Simulation summary

[DFT-HSE06] AgHg2InS4 [Cm], (010) surface, 8.2 Å film: calculated smallest direct gap = 2.162 eV
[DFT-HSE06] Sn₂Te₅(1 0 0) surface [C2/m, no. 12], film 5.8 angstroms in thickness: calculated smallest direct gap = 1.572 eV